Computed values

MgTiRuIr (F-43m) by TPSS => formation energy per atom -0.53 eV per atom
orthorhombic Pd₂ZrHf (Pmmm, orthorhombic) by HISS => mean atomic volume 18.5 Å³/atom
tetragonal SiGe₃S₈ (I-42m, tetragonal) by r2SCAN+D3(BJ) => hole eff. mass (directional harmonic avg.) 1.000 mₑ, maximum zone-centre vibrational frequency of the computational cell 581.8 cm⁻¹, mixing energy relative to GeS₂ and SiS₂ in the P42/nmc structure -0.436 meV/atom
monoclinic InSbS₄ (P2/m, monoclinic), uniaxially strained by -1.5% along [010], zero transverse strain by MACE-MPA-0+D3(BJ) (machine-learned potential) (remark: doubtful: it relaxed to a cell whose proportions differ from the given one's by over 8%; without LO-TO splitting) => highest optical phonon frequency at Γ 311 cm⁻¹
cubic AcSCl (F-43m, cubic), ε_biax = -0.5% in the (111) plane by HSE12 => theoretical band gap 5.09 eV
orthorhombic Lu₄PbBaO₈ (Amm2, orthorhombic), +3% (001) biaxial strain, out-of-plane dimension fixed by r2SCAN+rVV10+SOC => theoretical minimum vertical band gap 2.978 eV
cubic Ru₂VSi (Fm-3m, cubic), pressurized to 10 GPa by r2SCAN+SOC (remark: not the ground state) => net spin moment 0.25 Bohr magnetons per atom
Lu2Zn2Al4SiGe (Amm2) by DFT-r2SCAN => mean atomic volume 17.7 Å³/atom